Calculated properties

| Compound | Space group | Method | Result |
|---|---|---|---|
| CuMg2WO6 | P21/c, no. 14 | r2SCAN shifted to the HSE06 gap | n (λ = 589 nm, E at 47° to c) 2.10; refractive index for 589 nm light polarised parallel to the b-axis 2.26; real part of the refractive index at 589 nm with the electric field 17° off the a axis 2.32 |
| PtSeO3 | C2/m, no. 12 | r2SCAN+rVV10 shifted to the HSE06 gap | n(589 nm) nearly ⊥ ab 2.19; real part of the refractive index at 589 nm with the electric field 8° off the a axis 2.30; refractive index for 589 nm light polarised parallel to the b-axis 2.47 |
| C5H15Cl2NPW | P-1, no. 2 | r2SCAN+rVV10 shifted to the HSE06 gap | n (λ = 589 nm, E at 10° to c) 1.80; real part of the refractive index at 589 nm with the electric field 19° off the a axis 1.90; refractive index at 589 nm in a direction 16° from the b axis 1.97 |
| LiRuF6 | R-3, no. 148 | r2SCAN shifted to the HSE06 gap | n_o(589 nm) 1.74; refractive index along the c axis at 589 nm 1.75 |